- Ag4In3Sn3 (P2/c): r2SCAN V/N 23.8 Å3/atom
- Al7As3Bi4 (R3m): SevenNet-l3i5 (machine-learned potential) formation enthalpy -0.12 eV/atom
- Hf3Pd2Al3 (P-62m), -1% [1-100] uniaxial strain: r2SCAN N(E) within ~0.2 eV of EF 0.530 states/eV per atom
- AgCu2AsSe3S (Cm): r2SCAN (remark: doubtful: the gap is so narrow that the bands may be crossed or inverted) calculated E_gap 0.02 eV
- zinc-blende CuCl (F-43m): r2SCAN bulk modulus K 57 GPa; vs experiment: bulk modulus = 39.3 GPa (sphalerite)
- Lu2Rh5B4 (Fmmm): LDA N(E) within ~0.4 eV of EF 0.325 states/eV per atom
- Ba2IrCuAl4 (Amm2), under biaxial strain of -1.2% in the (100) plane: PBEsol N(E) within ~0.2 eV of EF 0.552 states/eV per atom, ΔE vs. the undeformed cell 2.033 meV per atom, mean in-plane stress (negative in compression) -1.200 GPa
- Ni2FeGaN (P4/mmm): HSE06 V/N 10.9 Å3/atom
- Co3Ni (P63/mmc), at 8 gigapascals: optB86b-vdW+SOC N(E) within ~0.2 eV of EF 0.660 states/eV per atom, maximum spin magnetic moment on a single atom 1.579 μB, max. abs. orbital moment on a single atom 0.063 μB
- Hg3Zn5S5Se3 (P3m1), under biaxial strain of -1% in the (0001) plane: SOGGA calculated E_gap 0.00 eV
- GaAl4As2Sb3 (I-4m2): AK13 (remark: doubtful) average electron effective mass 0.28 m_e
- C6H16ClIN2Zn (C2/c), at 3 gigapascals: rVV10 wavenumber of the lowest-lying optical phonon at the Brillouin zone centre (negative if imaginary) 29.99 1/cm
- Au2ZnSiS4 (I-4): HSE06 calculated E_gap 1.63 eV
- Mn2FePtNi2 (P4mm): r2SCAN net magnetic moment μ 2.12 μ_B/atom
- ordered Hf2.5Zr0.5N (C2): PBEsol formation enthalpy -1.06 eV/atom
- Ga5Al3TeSe7 (P3m1), -2.25% biaxial strain in the (0001) plane, other dimensions held: LDA calculated Eg (direct) 0.440 eV